amorphous In-Ga mixed oxide with a molar In-to-Ga ratio of 1:5, O atom (neighbours Ga at 1.87 Å (which has 5 O), Ga at 1.88 Å (4 O), Ga at 1.96 Å (4 O); 2.87 Å from the defect) at an O vacancy (charge +2; the missing O was bonded to 2 In and 2 Ga; nearest metals Ga at 2.0 Å, In at 2.4 Å, In at 3.0 Å, Ga at 3.1 Å and In at 3.3 Å), convolved with a 1 eV broadening function, energies calibrated on the observed peak of ZnO by r2SCAN with a full core hole (remark: not checked against measurements; a learned potential made the glass; includes a lasting rearrangement of the glass) => O K-edge absorption cross section at the 1st of 3 peaks 0.94 Mb, X-ray absorption cross-section σ at the 2nd of 3 O K-edge peaks 0.90 Mb, O K-edge absorption cross section at the 3rd of 3 peaks 1.10 Mb
amorphous Ga-Zn mixed oxide with a molar Ga-to-Zn ratio of 1:2, O atom (neighbours Zn at 1.91 Å (which has 4 O), Zn at 1.93 Å (4 O), Zn at 2.02 Å (4 O), Zn at 2.03 Å (4 O)), defect-free, melt-quenched sample 7, broadened by 1 eV, energy scale aligned to the experimental peak of ZnO by r2SCAN with a full core hole (remark: not checked against measurements; a learned potential made the glass) => O K-edge peak absorption cross section (single peak) 1.28 Mb
a-InGaZnO4 model prepared by cooling at 270 K/ps, O atom (of a hydroxyl; neighbours In at 2.16 Å (which has 6 O), In at 2.25 Å (6 O), Zn at 2.26 Å (5 O), Zn at 2.45 Å (5 O); H at 0.969 Å; 0.97 Å from the defect) at interstitial H (charge +1; as a hydroxyl; nearest metals In at 2.5 Å, Zn at 2.5 Å, Zn at 2.7 Å, Zn at 2.7 Å and In at 2.7 Å), convolved with a 1 eV broadening function, energies calibrated on the observed peak of ZnO by LAK with a full core hole on r2SCAN geometries (remark: not checked against measurements; a learned potential made the glass) => O K-edge absorption cross section at the 1st of 2 peaks 1.40 Mb, X-ray absorption cross-section σ at the 2nd of 2 O K-edge peaks 0.84 Mb
Ga2O3 with an amorphous structure, O atom (neighbours Ga at 1.86 Å (which has 4 O), Ga at 1.87 Å (4 O), Ga at 1.92 Å (4 O); 2.07 Å from the defect) at an O vacancy (charge +2; the missing O was bonded to 3 Ga; nearest metals Ga at 2.1 Å, Ga at 2.2 Å, Ga at 3.0 Å, Ga at 3.1 Å and Ga at 3.3 Å), convolved with a 1 eV broadening function, energies calibrated on the observed peak of ZnO by r2SCAN with a full core hole (remark: not checked against measurements; a learned potential made the glass) => O K-edge absorption cross section at the 1st of 2 peaks 1.48 Mb, X-ray absorption cross-section σ at the 2nd of 2 O K-edge peaks 1.01 Mb
In2O3 with an amorphous structure, O atom (neighbours In at 2.12 Å (which has 6 O), In at 2.15 Å (6 O), In at 2.21 Å (6 O)), defect-free, melt-quenched sample 5, broadened by 1 eV, energy scale aligned to the experimental peak of ZnO by LAK with a full core hole on r2SCAN geometries (remark: not checked against measurements; a learned potential made the glass) => O K-edge absorption cross section at the 1st of 2 peaks 1.25 Mb, X-ray absorption cross-section σ at the 2nd of 2 O K-edge peaks 0.68 Mb
amorphous Ga-Zn oxide (Ga:Zn = 2:1), O atom (neighbours Ga at 1.80 Å (which has 4 O), Ga at 1.85 Å (4 O), Zn at 2.00 Å (4 O); 3.36 Å from the defect) at an O vacancy (charge +2; the missing O was bonded to 2 Ga and 1 Zn; nearest metals Zn at 2.6 Å, Ga at 2.9 Å, Ga at 3.0 Å, Ga at 3.1 Å and Ga at 3.2 Å), 1 eV broadening, energy scale calibrated to ZnO's measured peak by LAK with a full core hole on r2SCAN geometries (remark: not checked against measurements; a learned potential made the glass) => O K-edge absorption cross section at the 1st of 2 peaks 1.07 Mb, X-ray absorption cross-section σ at the 2nd of 2 O K-edge peaks 0.71 Mb
amorphous In-Ga mixed oxide with a molar In-to-Ga ratio of 1:2, O atom (neighbours Ga at 1.79 Å (which has 4 O), Ga at 1.87 Å (4 O), Ga at 2.08 Å (5 O)), defect-free, melt-quenched sample 4, broadened by 1 eV, energy scale aligned to the experimental peak of ZnO by r2SCAN with half a core hole (remark: not checked against measurements; a learned potential made the glass) => O K-edge absorption cross section at the 1st of 3 peaks 1.01 Mb, X-ray absorption cross-section σ at the 2nd of 3 O K-edge peaks 1.22 Mb, O K-edge absorption cross section at the 3rd of 3 peaks 0.58 Mb
amorphous In-Zn mixed oxide with a molar In-to-Zn ratio of 1:2, O atom (of a hydroxyl; neighbours Zn at 2.03 Å (which has 5 O), Zn at 2.05 Å (4 O), In at 2.26 Å (6 O); H at 0.969 Å; 0.97 Å from the defect) at interstitial H (charge +1; as a hydroxyl; nearest metals Zn at 2.4 Å, Zn at 2.4 Å, Zn at 2.5 Å, Zn at 2.6 Å and In at 2.8 Å), convolved with a 1 eV broadening function, energies calibrated on the observed peak of ZnO by r2SCAN with a full core hole (remark: not checked against measurements; a learned potential made the glass) => O K-edge absorption cross section at the 1st of 3 peaks 0.97 Mb, X-ray absorption cross-section σ at the 2nd of 3 O K-edge peaks 0.94 Mb, O K-edge absorption cross section at the 3rd of 3 peaks 1.24 Mb
amorphous In-Zn mixed oxide with a molar In-to-Zn ratio of 2:1, O atom (neighbours Zn at 2.03 Å (which has 4 O), In at 2.17 Å (5 O), In at 2.18 Å (5 O), In at 2.31 Å (5 O)), defect-free, melt-quenched sample 4, broadened by 1 eV, energy scale aligned to the experimental peak of ZnO by LAK with a full core hole on r2SCAN geometries (remark: not checked against measurements; a learned potential made the glass) => O K-edge absorption cross section at the 1st of 2 peaks 1.21 Mb, X-ray absorption cross-section σ at the 2nd of 2 O K-edge peaks 0.74 Mb
amorphous 2:1:3 indium-gallium-zinc oxide, O atom (neighbours Zn at 1.88 Å (which has 3 O), In at 2.07 Å (5 O), In at 2.15 Å (5 O), Zn at 2.22 Å (5 O)), defect-free, melt-quenched sample 3, broadened by 1 eV, energy scale aligned to the experimental peak of ZnO by LAK with a full core hole on r2SCAN geometries (remark: not checked against measurements; a learned potential made the glass) => O K-edge absorption cross section at the 1st of 2 peaks 1.06 Mb, X-ray absorption cross-section σ at the 2nd of 2 O K-edge peaks 0.63 Mb
amorphous In-Ga-Zn oxide (In:Ga:Zn = 3:2:1), O atom (neighbours Ga at 1.86 Å (which has 5 O), Zn at 2.01 Å (5 O), In at 2.13 Å (6 O)), defect-free, quenched sample 2, 1 eV broadening, energy scale calibrated to ZnO's measured peak by LAK with a full core hole on r2SCAN geometries (remark: not checked against measurements; a learned potential made the glass) => O K-edge absorption cross section at the 1st of 4 peaks 0.80 Mb, X-ray absorption cross-section σ at the 2nd of 4 O K-edge peaks 0.82 Mb, O K-edge absorption cross section at the 3rd of 4 peaks 0.89 Mb, maximum cross-section of the 4th of 4 peaks in the O K-edge absorption spectrum 0.36 Mb
amorphous Ga-Zn mixed oxide with a molar Ga-to-Zn ratio of 1:5, O atom (of a hydroxyl; neighbours Zn at 1.97 Å (which has 4 O), Zn at 2.04 Å (4 O), Zn at 2.12 Å (5 O); H at 0.987 Å; 0.99 Å from the defect) at interstitial H (charge +1; as a hydroxyl; nearest metals Zn at 2.4 Å, Zn at 2.4 Å, Zn at 2.5 Å, Zn at 2.5 Å and Zn at 2.7 Å), convolved with a 1 eV broadening function, energies calibrated on the observed peak of ZnO by r2SCAN with a full core hole (remark: not checked against measurements; a learned potential made the glass) => O K-edge peak absorption cross section (single peak) 1.41 Mb